DFT results

r²SCAN with HSE06 band edges predicts that a boron vacancy (V_B) in BaZn(BO3)F (P-6) (in the growth that favours it most) (remark: further charges may be stable) has a formation energy with Fermi level at valence band top (charge -3) of 14.06 eV.

r²SCAN with HSE06 band edges gives copper on the barium site (Cu_Ba) in BaCu2GeS4 (P3121) (in the growth that favours it most) (remark: further charges may be stable) a formation energy with Fermi level at valence band top (charge -1) of 2.51 eV, a formation energy with Fermi level at valence band top (charge -2) of 4.84 eV and a formation energy with Fermi level at valence band top (charge -3) of 6.76 eV.

r²SCAN with HSE06 band edges predicts that copper on the gallium site (Cu_Ga) in CuGa2AsSe2 (I-4m2) (in the growth that favours it most) (remark: further charges may be stable) has a formation energy with Fermi level at valence band top (charge 0) of 1.22 eV, a formation energy with Fermi level at valence band top (charge -1) of 1.28 eV and a formation energy with Fermi level at valence band top (charge -2) of 1.73 eV.

r²SCAN with HSE06 band edges predicts that Ni on Be's site in Be2TeSe (I-42d) (in the growth that favours it most) has a formation energy with Fermi level at valence band top (charge +1) of 0.69 eV, a formation energy with Fermi level at valence band top (charge 0) of 0.88 eV, a formation energy with Fermi level at valence band top (charge -1) of 2.61 eV and a formation energy with Fermi level at valence band top (charge -2) of 5.73 eV.

r²SCAN with HSE06 band edges gives a phosphorus vacancy (V_P) in Na3BP2 (P21/c) (site 4e at 0.45 0.06 0.73, in the growth that favours it most) (remark: further charges may be stable) a formation energy with Fermi level at valence band top (charge +1) of 0.98 eV, a formation energy with Fermi level at valence band top (charge 0) of 2.73 eV, a formation energy with Fermi level at valence band top (charge -1) of 5.03 eV, a formation energy with Fermi level at valence band top (charge -2) of 7.79 eV and a formation energy with Fermi level at valence band top (charge -3) of 11.14 eV.

r²SCAN with HSE06 band edges predicts that interstitial H in PdP2 (C2/c) (in the growth that favours it most) has a formation energy with Fermi level at valence band top (charge +1) of 0.75 eV and a formation energy with Fermi level at valence band top (charge 0) of 1.60 eV.

r²SCAN with HSE06 band edges predicts that La on Ca's site in Ca2ScSbO6 (P21/c) (in the growth that favours it most) has a formation energy with Fermi level at valence band top (charge +1) of -3.17 eV and a formation energy with Fermi level at valence band top (charge -1) of 6.72 eV.

r²SCAN with HSE06 band edges gives aluminum substituting for beryllium (Al_Be) in wurtzite BeTe (P63mc) (in the growth that favours it most) (remark: further charges may be stable) a formation energy with Fermi level at valence band top (charge +1) of -0.55 eV and a formation energy with Fermi level at valence band top (charge -1) of 4.16 eV.

r²SCAN+rVV10 with HSE06 band edges gives selenium substituting for chlorine (Se_Cl) in C13H11ClCuN3 (Cmc21) (in equilibrium with the phases into which the crystal would decompose) (remark: further charges may be stable) a formation energy with Fermi level at valence band top (charge 0) of 0.01 eV and a formation energy with Fermi level at valence band top (charge -1) of 1.77 eV.

r²SCAN with HSE06 band edges gives a titanium self-interstitial (Ti_i) in BaTi5O11 (P21/c) (in the growth that favours it most) (remark: further charges may be stable) a formation energy with Fermi level at valence band top (charge +4) of -13.77 eV, a formation energy with Fermi level at valence band top (charge +3) of -10.40 eV, a formation energy with Fermi level at valence band top (charge +2) of -6.70 eV, a formation energy with Fermi level at valence band top (charge +1) of -3.01 eV and a formation energy with Fermi level at valence band top (charge 0) of 0.74 eV.

r²SCAN with HSE06 band edges gives sulfur substituting for oxygen (S_O) in zircon-type YPO4 (in the growth that favours it most) (remark: further charges may be stable) a formation energy with Fermi level at valence band top (charge -2) of 14.34 eV.

r²SCAN with HSE06 band edges gives praseodymium substituting for calcium (Pr_Ca) in Ca3Al2Si3O12 garnet (in the growth that favours it most) a formation energy with Fermi level at valence band top (charge +1) of -3.79 eV, a formation energy with Fermi level at valence band top (charge 0) of 2.01 eV and a formation energy with Fermi level at valence band top (charge -1) of 8.99 eV.

r²SCAN with HSE06 band edges gives silicon substituting for antimony (Si_Sb) in K2AgSb3O9 (Pn-3) (in the growth that favours it most) (remark: further charges may be stable) a formation energy with Fermi level at valence band top (charge 0) of 3.24 eV and a formation energy with Fermi level at valence band top (charge -1) of 4.84 eV.

r²SCAN with HSE06 band edges predicts that promethium substituting for tantalum (Pm_Ta) in orthorhombic Ta3N5 (site 4c at 0 0.2 0.25, in equilibrium with the phases into which the crystal would decompose) has a formation energy with Fermi level at valence band top (charge +2) of 2.14 eV, a formation energy with Fermi level at valence band top (charge +1) of 2.96 eV and a formation energy with Fermi level at valence band top (charge -2) of 5.79 eV.

r²SCAN+rVV10 with HSE06 band edges predicts that sodium on the gold site (Na_Au) in Na2AuSb (Cmcm) (in the growth that favours it most) has a formation energy with Fermi level at valence band top (charge 0) of 0.64 eV.

r²SCAN+rVV10 with HSE06 band edges predicts that magnesium substituting for gallium (Mg_Ga) in HgGa4Sb4Te (R3m) (site 3a at 0 0 0.2, in the growth that favours it most) has a formation energy with Fermi level at valence band top (charge 0) of 1.44 eV and a formation energy with Fermi level at valence band top (charge -1) of 1.46 eV.

r²SCAN+rVV10 with HSE06 band edges gives Fe on Bi's site in BiPS4 (Ibca) (site 8e at 0 0.25 0.11, in the growth that favours it most) (remark: further charges may be stable) a formation energy with Fermi level at valence band top (charge +3) of -1.49 eV, a formation energy with Fermi level at valence band top (charge +2) of -0.85 eV, a formation energy with Fermi level at valence band top (charge +1) of 0.58 eV, a formation energy with Fermi level at valence band top (charge 0) of 1.08 eV, a formation energy with Fermi level at valence band top (charge -1) of 2.44 eV and a formation energy with Fermi level at valence band top (charge -2) of 4.86 eV.

r²SCAN+rVV10 with HSE06 band edges gives interstitial Te in BaTe (P63/mmc) (in the growth that favours it most) a formation energy with Fermi level at valence band top (charge +2) of 0.79 eV, a formation energy with Fermi level at valence band top (charge +1) of 0.40 eV, a formation energy with Fermi level at valence band top (charge 0) of 0.38 eV and a formation energy with Fermi level at valence band top (charge -2) of 5.29 eV.

r²SCAN+rVV10 with HSE06 band edges gives a sulfur self-interstitial (S_i) in Bi2Se2S (Pnma) (in the growth that favours it most) a formation energy with Fermi level at valence band top (charge +2) of 0.00 eV, a formation energy with Fermi level at valence band top (charge +1) of 0.87 eV, a formation energy with Fermi level at valence band top (charge 0) of 1.08 eV, a formation energy with Fermi level at valence band top (charge -1) of 2.95 eV and a formation energy with Fermi level at valence band top (charge -2) of 3.79 eV.

r²SCAN with HSE06 band edges predicts that an oxygen vacancy (V_O) in PbB4O7 (Pmn21) (site 2a at 0 0.76 0.39, in the growth that favours it most) (remark: further charges may be stable) has a formation energy with Fermi level at valence band top (charge +2) of -3.89 eV, a formation energy with Fermi level at valence band top (charge +1) of 0.06 eV and a formation energy with Fermi level at valence band top (charge 0) of 3.30 eV.

r²SCAN with HSE06 band edges gives arsenic substituting for silicon (As_Si) in Ba2Si3O8 (P21/c) (site 4e at 0.15 0.18 0.39, in the growth that favours it most) a formation energy with Fermi level at valence band top (charge +1) of -1.97 eV, a formation energy with Fermi level at valence band top (charge 0) of 2.11 eV and a formation energy with Fermi level at valence band top (charge -1) of 5.21 eV.

r²SCAN+rVV10 with HSE06 band edges predicts that a fluorine vacancy (V_F) in C7H10Al3FNO12P3 (P-1) (in equilibrium with the phases into which the crystal would decompose) (remark: further charges may be stable) has a formation energy with Fermi level at valence band top (charge +1) of -2.80 eV.

r²SCAN+rVV10 with HSE06 band edges gives P on S's site in 1T-PtS2 (P-3m1) (in the growth that favours it most) a formation energy with Fermi level at valence band top (charge 0) of 1.52 eV and a formation energy with Fermi level at valence band top (charge -1) of 1.81 eV.

r²SCAN+rVV10 with HSE06 band edges gives antimony substituting for tellurium (Sb_Te) in wurtzite ZnTe (in the growth that favours it most) a formation energy with Fermi level at valence band top (charge 0) of 1.08 eV and a formation energy with Fermi level at valence band top (charge -1) of 1.23 eV.